With r²SCAN, we obtain for MgCo3Al2 in P4/mmm, tetragonal a heat of formation of -0.26 eV per atom. With PET-MAD-S 1.6 (machine-learned potential), we obtain for AlGaPSb in Pmc21 a heat of formation of -0.37 eV per atom. Calculations on YScN2 in Pmmn, orthorhombic with r²SCAN yield a heat of formation of -2.07 eV per atom. Calculations on NbS in P-6m2, hexagonal with r²SCAN yield a heat of formation of -1.08 eV per atom. Calculations on ordered Cd0.5Zn0.5O in I-42d, tetragonal with r2SCAN+rVV10 yield a heat of formation of -1.41 eV per atom. With HSE, we obtain for MgCd4S3Te2 in R3m, rhombohedral a heat of formation of -0.76 eV per atom. With r²SCAN, we obtain for ScIrCu in Cmcm, orthorhombic a heat of formation of -0.60 eV per atom. Calculations on SrGaAlTe4 in P4/nbm, tetragonal with MS-PBEl yield a heat of formation of -0.85 eV per atom. With r2SCAN+D3(BJ), we obtain for Sc6P3TeSe2 in C2/m, monoclinic a heat of formation of -1.80 eV per atom. Calculations on MgZr2Rh in P4mm with HSE (remark: doubtful: it includes the strain energy of another functional's geometry) yield a heat of formation of -0.50 eV per atom. Calculations on LiCuGa2S4 in I-42m with HSE yield a heat of formation of -0.94 eV per atom. Calculations on CsKScBiTe4 in P2/m, monoclinic with r2SCAN+D3(BJ) yield a heat of formation of -1.11 eV per atom. Calculations on Y3C in R-3m, rhombohedral with LDA yield a heat of formation of -0.18 eV per atom. Calculations on SrCaZn in P4/nmm, tetragonal with r²SCAN yield a heat of formation of -0.10 eV per atom. Calculations on MgCd3S2Se2 in R3m with LDA yield a heat of formation of -0.77 eV per atom. Calculations on MgY3O in Pmmm, orthorhombic with rMS-RPBEl yield a heat of formation of -1.10 eV per atom. With PET-OMat-S (machine-learned potential), we obtain for Ta3V2CN4 in P-6m2, hexagonal a heat of formation of -1.01 eV per atom. Calculations on Be2Al2Si2P5N in P1, triclinic with r²SCAN yield a heat of formation of -0.51 eV per atom. With SCAN, we obtain for Nb4V2CN5 in P3m1, trigonal (remark: doubtful: it includes the strain energy of another functional's geometry) a heat of formation of -1.14 eV per atom. With PET-OMAD-S (machine-learned potential), we obtain for Cu2Ag2In in Cm, monoclinic (remark: doubtful: it relaxed to a cell whose proportions differ from the given one's by over 8%) a heat of formation of 0.04 eV per atom. Calculations on La2Co2GeSi in P4mm, tetragonal with MACE-MPA-0 (machine-learned potential) yield a heat of formation of -0.65 eV per atom. With GGA-PBEsol, we obtain for Mg2YAg in F-43m, cubic a heat of formation of -0.20 eV per atom. With rev-vdW-DF2, we obtain for K2ThI6 in P-31m a heat of formation of -1.64 eV per atom. Calculations on Sc3PdGa5 in P-62m with MS-B86bl yield a heat of formation of -0.79 eV per atom. With optB86b-vdW, we obtain for HfPS in P4/nmm a heat of formation of -1.32 eV per atom. With LDA, we obtain for Ta2NbWRu2 in Cmmm, orthorhombic (remark: doubtful: it includes the strain energy of another functional's geometry) a heat of formation of -0.24 eV per atom. With HSE, we obtain for HfCrSi2C4 in P3m1, trigonal a heat of formation of 0.09 eV per atom. With optB88-vdW, we obtain for Hf2IrNi3 in R-3m, rhombohedral (remark: doubtful: it includes the strain energy of another functional's geometry) a heat of formation of -0.63 eV per atom. With r²SCAN, we obtain for Li4Sr3Sn2N6 in C2/m, monoclinic a heat of formation of -0.56 eV per atom. With HSE, we obtain for CaRuPtSi2 in I-4m2 a heat of formation of -0.99 eV per atom. Calculations on MoRh2Al in P4/mmm with r2SCAN+rVV10 (remark: doubtful: it includes the strain energy of another functional's geometry) yield a heat of formation of -0.65 eV per atom. With r²SCAN, we obtain for Zn7Se2Te5 in C2/m, monoclinic (remark: doubtful: it includes the strain energy of another functional's geometry) a heat of formation of -0.34 eV per atom.